First-principles data

Task: estimate the LAK on r2SCAN geometries result for a Ga atom (with a share of the trapped electrons; neighbours O at 1.96, 1.96 and 1.96 Å; nearest metal In at 2.67 Å; 1.53 Å from the defect) at an O vacancy with one H 2.0 Å away (charge -1; as H on metal; the missing O was bonded to 1 In and 2 Ga; the metals nearest to the vacant site are Ga at 1.5 Å, In at 1.6 Å, Ga at 2.3 Å, Ga at 3.3 Å and Zn at 3.6 Å) in non-crystalline In–Ga–Zn oxide with [In]:[Ga]:[Zn] = 1:4:1 (remark: such values missed their lab check; a learned potential made the glass; metals trap two of the electrons, and in HSE06 such forms are almost never as stable as charge +1).
Answer: quadrupole coupling C_Q of ⁷¹Ga -18.6 MHz and field-gradient asymmetry η 0.28

Task: estimate the DFT-r2SCAN result for antipolar orthorhombic (Pbca) ZrO₂ doped with 12.5 cat.% Y, charge-compensated by oxygen vacancies on 3.12% of the O sites (+2% biaxial strain relative to the polar phase's (111) plane, lowest-energy orientation for this phase, one Zr₂₈Y₄O₆₂ SQS cell) (remark: not checked against measurements).
Answer: shortest edge of the pseudocubic cell 5.144 Å, middle edge of the pseudocubic cell 5.200 Å and longest edge of the pseudocubic cell 5.305 Å

Task: estimate the DFT-r2SCAN result for an O atom (bonded to 4 In; 3.34 Å from the defect) at an O vacancy (charge 0; the missing O was bonded to 2 In, 1 Ga and 1 Zn; nearest metals In at 1.4 Å, Ga at 1.7 Å, In at 2.5 Å, Zn at 2.6 Å and In at 3.5 Å) in non-crystalline In–Ga–Zn oxide with [In]:[Ga]:[Zn] = 10:1:1 (remark: such values missed their lab check; a learned potential made the glass).
Answer: quadrupole coupling C_Q of ¹⁷O -2.75 MHz and field-gradient asymmetry η 0.44

Task: estimate the r2SCAN+rVV10 on r2SCAN geometries result for (111) cleavage through a layer of substitutional Cr on Ir sites in Ir (iridium) (Fm3̄m) (chromium sheet concentration 3.91/nm², equivalent to 1 in every 4 primitive planar cells, neutral supercell, split at an interlayer distance of 2.22 Å) (remark: not checked against measurements; r2SCAN probably overstates the clean faces' magnetism).
Answer: relaxed work of separation (both faces together) 6.04 J/m²

Task: estimate the HSE06 on r2SCAN geometries result for a Ga atom (bonded to 4 O; 3.25 Å from the defect) at interstitial H (charge +1; as a hydroxyl; nearest metals Zn at 2.3 Å, Zn at 2.5 Å, Ga at 2.7 Å, Ga at 3.0 Å and In at 3.0 Å) in amorphous InGaZnO₄ generated with a cooling rate of 270 K/ps (remark: such values missed their lab check; a learned potential made the glass).
Answer: quadrupole coupling C_Q of ⁷¹Ga -24.2 MHz

Q: What does r2SCAN-D4//ωB97X-D3(BJ) give for the gas-phase reaction between Ta(CH₃O)₅ and atomic O yielding Ta(CH₃O)₄(HCHO) and OH by abstraction (remark: the same calculation in ωB97M-V missed its lab check on transition metals' reaction enthalpies)?
A: The reaction enthalpy at 298 K is -65.1 kJ/mol.

Task: estimate the r2SCAN with half a core hole result for an O atom (neighbours Ga at 1.85 Å (which has 5 O), Ga at 1.90 Å (3 O), Zn at 1.97 Å (5 O); 3.24 Å from the defect) at an O vacancy (charge 0; the missing O was bonded to 3 Ga; nearest metals Ga at 1.5 Å, Ga at 1.7 Å, Ga at 2.9 Å, Ga at 3.0 Å and Zn at 3.5 Å) in amorphous Ga-Zn-O with Ga:Zn = 5:1 (broadened by 1 eV, energy scale aligned to the experimental peak of ZnO) (remark: not checked against measurements; a learned potential made the glass).
Answer: peak cross-section of the O K-edge absorption (1st of 3 peaks) 0.85 Mb, peak cross-section of the O K-edge absorption (2nd of 3 peaks) 1.38 Mb and peak cross-section of the O K-edge absorption (3rd of 3 peaks) 0.47 Mb

Q: What does DFT-HSE06 give for a complex of beryllium in an interstitial position and lithium replacing gallium in wurtzite gallium nitride (P6₃mc) (+1 charge state, S = 1/2, symmetry close to Cs)?
A: The net spin on all the Be atoms is 0.00 electrons, the net spin on all the Ga atoms is -0.02 electrons, the net spin on all the Li atoms is 0.04 electrons and the net spin on all the N atoms is 0.98 electrons.

Task: estimate the r2SCAN+rVV10 result for the etch step F2(g) → F (on a further Ge) + F (on its neighbour Ge and a further Ge), with the surface's Ge-Ge parted (the first reaction of F2 near the Si-Ge back bond of (*Ge)2SiF2; once the site has reacted with 1 F2) on Si₀.₅Ge₀.₅(100)(2×1) with one F per dimer atom (near the site: one Ge atom starts bonded to Si at 2.37, Ge at 2.43, Ge at 2.44, Ge at 2.44 Å, 1.22 nm² cell) (remark: one random arrangement of the alloy).
Answer: F-F distance at the transition state (a bond that the reaction breaks) 1.42 Å and lower bound on the transition state's imaginary frequency 80 cm-1

Task: estimate the DFT-PBEsol result for diffusion of the interstitial N along the coincidence interface of RuAl(110) with Si-terminated 3C-SiC(111) (13:20 coincidence cell, rotation angle 16.1°, SiC strained by 0.8% and -1.3%) (remark: the same calculation in r2SCAN missed its lab check; an idealized interface).
Answer: segregation energy from the same defect in bulk RuAl (negative if bound) -1.18 eV

Task: estimate the ωB97M-V/SMD//B3LYP-D4 result for the second transition state in the aqueous cleavage of the Si-N bond of SiF2-NH in the ring SiF2NH(SiH2NH) (a cluster model of silicon nitride) by HF (3 further explicit waters, etchant at 1 mol/L, associative path; at this point: 2 H transfers).
Answer: Si-N Wiberg bond order (bond to the leaving group) 0.68, intrinsic atomic orbital charge on the central Si 1.92 e and intrinsic atomic orbital charge on the leaving N -1.17 e

Task: estimate the r2SCAN+rVV10 result for a top Sr atom (originally bonded to 7 F) carrying 2 CH3COO (the surface has 2 F fewer) on (111) surface of SrF₂ (1.29 nm^2 surface supercell).
Answer: Bader charge of the Sr atom 1.71 e, total Bader charge of the ligands -1.70 e, outward displacement of the Sr atom 0.05 Å, length of the Sr atom's shortest bond to the surface 2.43 Å and number of the Sr atom's remaining bonds to the surface 5

Task: estimate the r2SCAN+rVV10//rev-vdW-DF2 result for the reaction Al(N(CH3)2)3Cl* → Al(N(CH3)2)3* + Cl* on Al/Cu-terminated θ-CuAl2(101) (remark: this method puts whole depositions too far uphill; the surface itself rearranges).
Answer: reaction energy (each species adsorbed separately) -0.11 eV

Task: estimate the r2SCAN on HSE06 geometries result for Pt on Ti's site in tetragonal SrTiO3 (I4/mcm) (charge -1, spin 1/2, about C1 symmetry, nucleus: O with 1 Ti at 1.79 Å, 1 Pt at 2.17 Å and 3 Sr at 2.54 to 2.77 Å, 2.17 Å from the atom with the most spin) (remark: some of the distortion may be the host's own; in a test radical the isotropic part was over 25% off the all-electron value).
Answer: isotropic ¹⁷O hyperfine coupling a -130 MHz and axial ¹⁷O hyperfine coupling b (A∥ = a + 2b) -16.6 MHz

Task: estimate the DFT-HSE06 result for magnesium replacing gallium in beta-gallium oxide (C2/m) (Wyckoff position 4i, 6-fold coordinated by O at 2.00 Å on average, Δμi = 0 for all elements (elemental references)) (remark: not checked against measurements).
Answer: formation energy with Fermi level at valence band top (charge +1) -0.01 eV

Task: estimate the DFT-HSE06 result for a complex of germanium on a lattice site and beryllium on a lattice site in cubic diamond (carbon) (charge -1, spin 1/2, about C3v symmetry, nucleus: Ge with 3 C at 1.80 Å and 1 Be at 1.88 Å, part of the defect and with the most spin).
Answer: quadrupole coupling eQVzz/h of ⁷³Ge 7.98 MHz, field-gradient asymmetry η 0.00, net spin on the atom (in its Voronoi cell) 0.275 electrons, net s spin on the atom (in its PAW sphere) 0.082 electrons and net p spin on the atom (in its PAW sphere) 0.240 electrons